Within DFT-HSE06, Li2SrI4 (C2/m) (on the lattice of Li2CaI4) (remark: without LO-TO splitting) is found to have a top optical phonon of 325 cm-1.
alpha-cobalt (No. 194) (shear strain of +1.5% between the [1-100] and [0001] directions) was studied in DFT-r2SCAN (remark: without LO-TO splitting), where its top optical phonon equals 120 cm-1.